Simulation summary

We ran r2SCAN+U on monoclinic Cu2NiO4(021) in C2/c (a half layer of O termination above a half layer of Cu, a half layer of O and O) and found that its magnetic moment within the atomic spheres of the uppermost Ni atoms is 1.59 μ_B. When S on N's site next to a vacancy of B in BN in F-43m is calculated with HSE, the transition level ε(-/2-) measured from the VBM is 3.34 eV and the transition level ε(-/2-) measured down from the CBM is 2.46 eV. When GaBi in P4/nmm is calculated with r2SCAN+rVV10, the Ga–Bi nearest-neighbor distance is 2.86 angstrom. We ran HSE on monoclinic MgGa2V3O8(110) in C2/m (Ga termination above 3 O, from the bulk band edges) and found that its valence band maximum below the vacuum level is 5.33 eV. When the (10-10) facet of hexagonal Cd(OH)Cl (cadmium chloride hydroxide) in P63mc (a half layer of O2H2 termination above CdCl) is calculated with r2SCAN+rVV10, the surface formation energy is 0.51 J/m². When the (11-20) surface of PuRu3B2 in P6/mmm (ending in PuRuB2 over 2 Ru) is calculated with r²SCAN, the work function Φ is 3.56 eV. When tetragonal SrMg2PtAu(001) in I4mm (a half layer of Au termination above 2 Mg) is calculated with r²SCAN, the work function Φ is 3.86 eV. We ran HSE on the (010) facet of monoclinic SiO2 (silicon dioxide) in C2/m (O termination above 2 Si, from the bulk band edges) and found that its valence band maximum below the vacuum level is 9.47 eV. When SiO2 (amorphous) is measured, the ionisation energy is 9.4 eV. When the Si_{Ga} defect in triclinic Sr3Ga4O9 in P-1 (lattice site 2i, frac. coords [0.25, 0.75, 0.44]) is calculated with r2SCAN with HSE06 band edges, the transition level ε(+/0) measured from the VBM is 4.58 eV and the transition level ε(+/0) measured down from the CBM is 0.06 eV. When the V_{Cu} defect in tetragonal CuAlBr4 (cuprous aluminum tetrabromide) in P-42c is calculated with r2SCAN+rVV10 with HSE06 band edges (remark: further charges may be stable), the zero-phonon line for electron capture in charge state 0 is 3.04 eV, the E_rel (e⁻ capture at q = 0) is 0.29 eV, the average phonon energy ⟨ħω⟩ for electron trapping at a defect of charge 0 is 38 meV, the lower bound on the Huang–Rhys factor S for electron capture in charge state 0 is 7.8, the classical energy barrier to non-radiative electron capture by the defect in charge state 0 is 6.46 eV and the luminescence peak if a centre of charge 0 captures an electron radiatively is 2.75 eV. When the S_{P} defect in tetragonal Cu4SiP8 in I41/a (at (0.09, 0.14, 0.37), Wyckoff 16f) is calculated with r2SCAN with HSE06 band edges, the no-phonon line energy for hole trapping by the defect in charge state 0 is 1.27 eV, the lattice reorganization energy λ (h⁺ capture, initial q = 0) is 0.46 eV, the average phonon energy for hole capture in charge state 0 is 24 meV, the Huang–Rhys factor (lower bound) for hole capture in the 0 charge state is 19.3, the classical hole capture barrier from the configuration coordinate diagram (initial charge 0) is 0.36 eV and the free-to-bound emission peak (radiative hole capture, initial q = 0) is 0.81 eV. When Ba on Au's site in BaSr4Au2O8 in I4/mmm is calculated with DD-RSH-CAM, the transition level ε(0/-) measured from the VBM is 2.18 eV and the transition level ε(0/-) measured down from the CBM is 2.22 eV. We ran HSE on the In_{Cd} defect in tetragonal CdZnSi2P4 in I-4 and found that its transition level ε(+/0) measured from the VBM is 2.09 eV and its transition level ε(+/0) measured down from the CBM is 0.04 eV. When tetragonal Fe4Al3Ge(100) in P4/mmm (Al3Ge termination above 4 Fe and, on the other side, 4 Fe termination above Al3Ge) is calculated with r²SCAN, the average surface energy of the two slab faces is 1.97 J/m² and the mean direction-averaged surface stress (tensile positive) is 2.0 N/m. We ran r2SCAN+rVV10 on orthorhombic Sr2YGaTe5(010) in Cmc21 (a half layer of Te termination above Te, from the bulk band edges) and found that its CBM depth below vacuum is 4.92 eV. We ran r2SCAN+U on orthorhombic BaNd2NiO5(010) in Immm (2 O termination above BaNd2NiO) (remark: 4f levels left out) and found that its calculated surface band gap is 2.60 eV.